Calculated properties

At the DFT-r2SCAN level, Ir2Cu in P-3m1, no. 164 shows an ε2 at 3 eV excluding the intraband (Drude) term of 16 and an ε2 at 5 eV excluding the intraband (Drude) term of 6.8.

At the DFT-r2SCAN level, dihafnium nitride (Hf2N) in I41/amd, no. 141 shows an ε2 at 0.5 eV excluding the intraband (Drude) term of 27, an ε2 at 0.75 eV excluding the intraband (Drude) term of 25, an ε2 at 1 eV excluding the intraband (Drude) term of 29, an ε2 at 1.25 eV excluding the intraband (Drude) term of 29, an ε2 at 1.5 eV excluding the intraband (Drude) term of 24 and an ε2 at 2 eV excluding the intraband (Drude) term of 18.

According to r2SCAN+rVV10, Rb2SbBr6 in Fm-3m has an ε2 at 3 eV excluding the intraband (Drude) term of 1.5 and an ε2 at 5 eV excluding the intraband (Drude) term of 3.1.

At the DFT-r2SCAN level, PdGeSe in Pca21 shows an ε2 at 3 eV excluding the intraband (Drude) term of 20 and an ε2 at 5 eV excluding the intraband (Drude) term of 7.3.

According to DFT-r2SCAN, Zr3Ni7P4 in C2/m has an ε2 at 0.5 eV excluding the intraband (Drude) term of 52, an ε2 at 0.75 eV excluding the intraband (Drude) term of 34, an ε2 at 1 eV excluding the intraband (Drude) term of 28, an ε2 at 1.25 eV excluding the intraband (Drude) term of 29, an ε2 at 1.5 eV excluding the intraband (Drude) term of 24 and an ε2 at 2 eV excluding the intraband (Drude) term of 21.

At the DFT-r2SCAN level, PtIn4Ga in I41/amd shows an ε2 at 3 eV excluding the intraband (Drude) term of 9.8 and an ε2 at 5 eV excluding the intraband (Drude) term of 4.3.

According to DFT-r2SCAN, Ca2MgZn3Ge4 in P-4m2, no. 115 has an ε2 at 0.5 eV excluding the intraband (Drude) term of 20, an ε2 at 0.75 eV excluding the intraband (Drude) term of 13, an ε2 at 1 eV excluding the intraband (Drude) term of 10, an ε2 at 1.25 eV excluding the intraband (Drude) term of 8.4, an ε2 at 1.5 eV excluding the intraband (Drude) term of 8.2 and an ε2 at 2 eV excluding the intraband (Drude) term of 18.

At the DFT-r2SCAN level, Nb14MoPt in P4/mmm shows an ε2 at 0.5 eV excluding the intraband (Drude) term of 79, an ε2 at 0.75 eV excluding the intraband (Drude) term of 54, an ε2 at 1 eV excluding the intraband (Drude) term of 41, an ε2 at 1.25 eV excluding the intraband (Drude) term of 40, an ε2 at 1.5 eV excluding the intraband (Drude) term of 34 and an ε2 at 2 eV excluding the intraband (Drude) term of 27.

According to DFT-r2SCAN, MgRh2Ge2 in P21/m has an ε2 at 0.5 eV excluding the intraband (Drude) term of 22, an ε2 at 0.75 eV excluding the intraband (Drude) term of 24, an ε2 at 1 eV excluding the intraband (Drude) term of 24, an ε2 at 1.25 eV excluding the intraband (Drude) term of 19, an ε2 at 1.5 eV excluding the intraband (Drude) term of 16 and an ε2 at 2 eV excluding the intraband (Drude) term of 14.

At the r2SCAN+rVV10 level, Y4CuTe2Se in P2/m, no. 10 shows an ε2 at 0.5 eV excluding the intraband (Drude) term of 36, an ε2 at 0.75 eV excluding the intraband (Drude) term of 30, an ε2 at 1 eV excluding the intraband (Drude) term of 22, an ε2 at 1.25 eV excluding the intraband (Drude) term of 14, an ε2 at 1.5 eV excluding the intraband (Drude) term of 8.6 and an ε2 at 2 eV excluding the intraband (Drude) term of 5.8.

According to DFT-r2SCAN, PdPtCu2 in P4/mmm, no. 123 has an ε2 at 3 eV excluding the intraband (Drude) term of 12 and an ε2 at 5 eV excluding the intraband (Drude) term of 5.5.

According to DFT-r2SCAN, MgPt7Si2 in I4/mmm, no. 139 has an ε2 at 3 eV excluding the intraband (Drude) term of 13 and an ε2 at 5 eV excluding the intraband (Drude) term of 6.4.

At the DFT-r2SCAN level, Y2Rh2Sn3 in C2/m, no. 12 shows an ε2 at 3 eV excluding the intraband (Drude) term of 11 and an ε2 at 5 eV excluding the intraband (Drude) term of 11.

At the DFT-r2SCAN level, La2Au4InGe3 in P-4m2 shows an ε2 at 0.5 eV excluding the intraband (Drude) term of 55, an ε2 at 0.75 eV excluding the intraband (Drude) term of 31, an ε2 at 1 eV excluding the intraband (Drude) term of 22, an ε2 at 1.25 eV excluding the intraband (Drude) term of 20, an ε2 at 1.5 eV excluding the intraband (Drude) term of 22 and an ε2 at 2 eV excluding the intraband (Drude) term of 21.

According to DFT-r2SCAN, Cu2MgGaS4 in I-42m, no. 121 has an ε2 at 3 eV excluding the intraband (Drude) term of 0.30 and an ε2 at 5 eV excluding the intraband (Drude) term of 5.3.

According to DFT-r2SCAN, MoPd6Ag in P4/mmm, no. 123 has an ε2 at 3 eV excluding the intraband (Drude) term of 17 and an ε2 at 5 eV excluding the intraband (Drude) term of 5.6.